Calculated properties

* NaSr2Pb2B3N6 (Fmmm): SCAN (remark: doubtful: it includes the strain energy of another functional's geometry) E_mix (ref. NaSr4B3N6 and NaPb4B3N6, both Im-3m) -9.963 meV atom⁻¹
* rhombohedral arsenic(III) telluride, two-dimensional (2D) nanosheet, layer count 3: HISS+SOC E_vac − E_CBM 4.4 eV
* Mg2Al3GaO8 (Cm), neutral O monovacancy (site 6 of 6), supercell size: 56 atoms: HSE06 computed largest eigenvalue gap in the neighborhood of the Fermi level 3.549 eV, computed E_LUMO − E_HOMO 3.549 eV
* NaO2Br (P21/c): HSE06 computed largest eigenvalue gap in the neighborhood of the Fermi level 3.656 eV, computed E_LUMO − E_HOMO 3.656 eV
* Zr2NiZn3, (10-10)-cut slab, thickness ≈ 9 Å, indices referred to the ordered cell, Li substituted for the outermost Zn: HSE06 net magnetization 0.4 μ_B/atom
* Mg3CuAl3Ge2 (P-62m): HSE12s electronic DOS in a window of about ±0.4 eV centered on the Fermi energy 0.241 states/eV per atom
* HgPb2Br4(110) surface (C2/m), t_film = 12.7 Å: PBEsol E_surf 0.2 J m⁻²
* TiCo2NiSi2(100) surface (Pmn21), t_film = 5.4 Å: PBEsol electronic DOS in a window of about ±0.2 eV centered on the Fermi energy 0.794 states/eV per atom
* TiTa2AlC2 (P63/mmc), substitutional Si impurity at the Al site, substituted fraction x = 1/8: HSE06 electronic DOS in a window of about ±0.4 eV centered on the Fermi energy 0.235 states/eV per atom
* TiGeO4 (P21212), substitutional Ga impurity at the Ge site, substituted fraction x = 1/8: HSE06 (remark: doubtful: the run may have ended in a false, metastable or unconverged electronic or spin state) computed largest eigenvalue gap in the neighborhood of the Fermi level 3.663 eV, computed E_LUMO − E_HOMO 0.000 eV
* MgAgSe2O6 (C2/m), substitutional Bi impurity at the Se site, substituted fraction x = 1/6: LDA (remark: doubtful: it includes the strain energy of another functional's geometry) substitutional energy 1.0 eV
* Ba3ScBi2O9 (P-3m1): MS-PBEl electronic DOS in a window of about ±0.4 eV centered on the Fermi energy 0.100 states/eV per atom
* ZrNbCo4 (F-43m), neutral antisite Zr on the Co sublattice, 24-atom cell, chemical potentials of the pure elements: PET-OMat-S (machine-learned potential) defect formation enthalpy ΔHf 1.3 eV
* A15 triniobium aluminide: LAK electronic DOS in a window of about ±0.4 eV centered on the Fermi energy 1.227 states/eV per atom
* Tl3In2I5 (C2/m): r2SCAN atomic volume 43 A^3/atom
* Hf2PdGe2(100) surface (P4/mbm), t_film = 6.5 Å: PBEsol electronic DOS in a window of about ±0.2 eV centered on the Fermi energy 0.435 states/eV per atom